First-principles data

Formula; Space group; System; Method; Result
Sc4S; No. 166; -; r2SCAN meta-GGA; volume per atom 22.8 Å³/atom
Pt3Ag2(10-10) surface; No. 164; 9.5 Å film; r2SCAN meta-GGA; work function 4.76 eV
Sc2Pd2Pb; No. 127; neutral N_i defect, 30-atom cell; DFT (PBEsol); average DOS within approximately ±0.4 eV of the Fermi level 0.534 states/eV per atom
Ta2Ru5Rh; No. 38; -; HSE06 hybrid DFT; formation energy per atom -0.36 eV/atom
fluorite-type PtAl2; Fm-3m; Bi substituting for Pt, 1 in 16; DFT (PBEsol); substitution energy E_sub 3.03 eV
Y5AuTe4; -; (001) film, about 9 Å thick (on the ordered crystal's own axes), with Sc for the outermost Y; DFT (PBEsol); average DOS within approximately ±0.2 eV of the Fermi level 0.807 states/eV per atom
Ba2PtNi; No. 160; -; DFT (PBEsol); "average DOS within approximately ±0.4 eV of the Fermi level 0.904 states/eV per atom; degree of spin polarisation around EF -1.24 %; maximum local spin moment 0.129 μB"
Ag2Rh2Pt5; No. 44; -; HSE06 hybrid DFT; formation energy per atom 0.10 eV/atom